First-principles data

- monoclinic Tl2NiSe2O6 (space group No. 12): HSE06 magnitude of the largest Ni magnetic moment within atomic spheres 1.68 Bohr magnetons
- monoclinic RhNiLi2O4 (space group No. 10): HSE06 magnitude of the largest Ni magnetic moment within atomic spheres 1.65 Bohr magnetons, magnitude of the largest Rh magnetic moment within atomic spheres 0.55 Bohr magnetons
- trigonal Fe2YBa3O8 (space group No. 164): HSE06 magnitude of the largest Fe magnetic moment within atomic spheres 3.79 Bohr magnetons, magnitude of the largest O magnetic moment within atomic spheres 0.22 Bohr magnetons
- monoclinic CoTl2Br2F2 (space group No. 12): HSE06 magnitude of the largest Co magnetic moment within atomic spheres 2.55 Bohr magnetons